DFT results

| formula | space group | case | functional | remark | ²⁹Si Fermi contact term [MHz] | anisotropic ²⁹Si hyperfine constant b (A∥ = a + 2b) [MHz] |
|---|---|---|---|---|---|---|
| diamond cubic Si | Fd-3m | Te on Si's site next to interstitial O, charge +1, spin 1/2, about Cs symmetry, nucleus: Si with 3 Si at 2.33 to 2.34 Å and 1 Te at 2.58 Å, 4.44 Å from the atom with the most spin | PBEsol on HSE06 geometries | probably depends on the cell's size; the isotropic part lacks core polarization | -7.71 | -5.36 |
| 4H-SiC | P63mc | Au on Si's site, 4H polytype, charge -1, spin 1, on the hexagonal site of Si, about Cs symmetry, nucleus: Si with 4 C at 1.83 to 1.89 Å, 3.16 Å from the atom with the most spin, mean of 2 alike | DD-PBE0 on HSE06 geometries | the ground state is unsure; the isotropic part lacks core polarization | 8.09 | 0.18 |
| zircon-type hafnium(IV) silicate | - | Fe-for-Hf substitution, charge 0, spin 3, about C1 symmetry, nucleus: Si with 4 O at 1.59 to 1.67 Å, 3.28 Å from the atom with the most spin | HSE | the ground state is unsure; the isotropic part lacks core polarization | 4.45 | -0.32 |
| beta-trisilicon tetranitride | - | Ti-for-Si substitution next to a P-for-Si substitution, charge -2, spin 1/2, about C1 symmetry, nucleus: Si with 4 N at 1.67 to 1.75 Å, 3.1 Å from the atom with the most spin | PBEsol on HSE06 geometries | the isotropic part lacks core polarization | -17.2 | -1.16 |